compound, space group, system, measured, method, remark, result
Zr2Co2BiSb, P-4m2, -, -, GGA-PBE, doubtful: it includes the strain energy of another functional's geometry, energy relative to the composition-weighted average of ZrCoBi and ZrCoSb in their F-43m forms 3.713 meV atom⁻¹
TaSiC2, P63mc, "neutral Si vacancy, 32-atom cell", -, GGA-PBEsol, -, mean outward NN displacement Δr around the defect 0.168 Å; largest atomic shift in the host crystal 0.191 Å
ordered In0.5Ga0.5Te, R-3m, "Mg atom occupying an In lattice site, substituted fraction x = 1/7", -, r2SCAN meta-GGA, -, substitutional energy -1.02 eV
cubic lutetium dihydride, -, "Ti atom occupying a Lu lattice site, substituted fraction x = 1/8", -, DFT-LDA, -, N(E) within ~0.4 eV of EF 0.225 states/eV per atom
CsAuBr3 perovskite, I4/mmm, "neutral Au vacancy (4-fold site), 30-atom cell, from the pure elements", -, GGA-PBE, -, formation enthalpy 1.11 eV
ZrNbN2, P-6m2, "(11-20) facet, 9.1 Å thin film", -, AM05, doubtful: it includes the strain energy of another functional's geometry, E_surf 2.74 J m⁻²
niobium(IV) carbide, I4/mmm, "Mo atom occupying a Nb lattice site, -0.8% biaxial strain in the (001) plane, 1/16 doping", -, rev-vdW-DF2, doubtful: it includes the strain energy of another functional's geometry, substitutional energy 1.23 eV
MoPt2-type WPt2, -, "neutral Pt-on-W antisite defect, 27 atoms per supercell", -, r2SCAN+SOC, -, N(E) within ~0.4 eV of EF 0.582 states/eV per atom
ordered Cd0.75Hg0.25Te, Cm, "(010) facet, 11.5 Å thin film", "Cd0.75Hg0.25Te (alloy, F-43m): optical gap = 1.15 eV (film, electrodeposited as x = 0.72, annealed at 300 C with Hg loss, optical absorption)", GGA-PBEsol, -, calculated minimum direct band gap 1.163 eV
Ti4TaSiGe6, P2, -, -, BLYP, -, volume per atom 17.3 Å^3/atom
ordered Ge0.75Si0.25, P-6m2, "In atom occupying a Ge lattice site (site 2 of 3), 4.17% In substitution", -, r2SCAN meta-GGA, -, lattice parameter a 3.960 Å; lattice parameter c 13.16 Å; average distance from the dopant site to its 4 nearest neighbors 2.555 Å; atomic volume change ΔΩ/Ω0 1.397 %
GeSi2C2Sn, P3m1, -, -, AM05, -, N(E) within ~0.4 eV of EF 0.111 states/eV per atom